DFT results

compound & symmetry & system & method & remark & result \\
\hline
BrCs$_{2}$I$_{4}$Tl$_{3}$ & C2/m & - & HSE06 hybrid DFT & - & formation enthalpy -1.2 eV/atom \\
GeSi$_{5}$ & Amm2 & - & r2SCAN meta-GGA & - & length of lattice vector a 6.376 angstrom; lattice parameter b 3.860 angstrom; c-axis length 20.03 angstrom \\
As$_{6}$Ga$_{7}$InP$_{2}$ & P1 & neutral point defect $\mathrm{V_{Ga}}$ (site 5 of 7), 32-atom host supercell, chemical potentials taken from the elemental phases & r2SCAN+SOC & doubtful: it includes the strain energy of another functional's geometry & defect formation energy 4.1 eV \\
Rh$_{2}$TaZn & I4/mmm & point defect $\mathrm{Pt_{Rh}}$, 1/16 substitution & DFT (PBEsol) & - & ΔE$_{sub}$ -0.1 eV \\
MoTaW$_{4}$(10$\bar{1}$0) surface & P$\bar{3}$m1 & 11.7 Å thick film & r2SCAN meta-GGA & - & E$_{vac}$ − E$_{F}$ 4.2 eV \\
GeSi$_{2}$Sn(100) surface & Ama2 & 12.1-Å-thick slab passivated with hydrogen & HLE17 & - & EA 4.7 eV \\
AlGaP$_{2}$Se$_{4}$Te$_{4}$ & P1 & - & vdW-DF3-opt1 & doubtful: it relaxed to a cell whose proportions differ from the given one's by over 8% & average volume per atom 28 Å3/atom \\
antifluorite CMg$_{2}$(111) surface & - & 18.8 Å thick film & r2SCAN meta-GGA & - & surface energy per unit area 1.0 J m⁻² \\
GaY$_{3}$Zn$_{2}$ & P4/mmm & - & DFT (PBEsol) & - & lowest q = 0 optical phonon frequency ν$_{opt}$ (minus sign if imaginary) 83.55 cm⁻¹ \\
AgBPt$_{2}$(100) surface & P2$_{1}$/m & 11.2 Å thick film & HSE06 hybrid DFT & doubtful: it includes the strain energy of another functional's geometry & surface energy per unit area 1.5 J m⁻² \\
AgGaSc & P6$_{3}$/mmc & point defect $\mathrm{Hf_{Sc}}$, 1/12 substitution & HSE06 hybrid DFT & - & mean density of states in a window of roughly ±0.4 eV centred on E$_{F}$ 0.436 states/eV per atom \\
Mg4GaSn5 & P4/mmm & (101) surface, 9.9 Å film & PET-OMat-S (machine-learned potential) & - & surface energy per unit area 0.5 J m⁻² \\